compound; symmetry; functional; remark; E_form [eV/atom]
RhTeBr; P3m1; PET-OMat-S (machine-learned potential); doubtful: it includes the strain energy of another functional's geometry; -0.50
Ti6Sc2N; P-3m1; RPA@r2SCAN; -; -0.38
NaGaGeO4; I-4, no. 82; MACE-MPA-0 (machine-learned potential); -; -1.97
ZrNiPdSi2; I-4m2, no. 119; r2SCAN+rVV10; -; -0.81
CuAgHgSnTe4; I-4, no. 82; r²SCAN; -; -0.19
RuSn4; P3121; PET-OMat-S (machine-learned potential); -; -0.10
A15 Nb3Pt; Pm-3n; r2SCAN-L; -; -0.39
Sc2InS; P63/mmc, no. 194; r²SCAN; -; -1.34
TaNb2TiCo8; P3m1, no. 156; MACE-MPA-0 (machine-learned potential); -; -0.22
CdV2S6; C2/m; PET-OMat-S (machine-learned potential); doubtful: it includes the strain energy of another functional's geometry; -0.50
NbPt; Pmma; GGA-PBEsol; -; -0.67
Ti8Pt; I4/mmm; r²SCAN; -; -0.20
PbGe2Br6; C2/m, no. 12; HSE; doubtful: it includes the strain energy of another functional's geometry; -0.74
CaAg2O4; I41/a, no. 88; optPBE-vdW; -; -1.20
MnFe2MgN; P4/mmm, no. 123; SOGGA; -; -0.20
TaAu3; Pmmn, no. 59; r2SCAN+rVV10; -; -0.03
H2GaCl5; P1, no. 1; DFT-LDA; doubtful: it includes the strain energy of another functional's geometry; -0.97
Ca2ReRh3; R-3m, no. 166; N12; doubtful: it includes the strain energy of another functional's geometry; -0.18
ScInGa2N4; P4/mmm, no. 123; PET-MAD-S 1.6 (machine-learned potential); -; -0.53
La2Lu2Ge2O; I4/mmm, no. 139; SevenNet-0 (machine-learned potential); -; -1.51
Nb2FeIr2CoAl2; P-4m2; HSE; doubtful; -0.74
Sr4Sc2C; I41/amd, no. 141; r²SCAN; -; 0.49
Pt4Cu2InGa; P4/mmm, no. 123; BEEF-vdW; -; -0.34
Zr4P3O; Cmmm, no. 65; r²SCAN; -; -1.65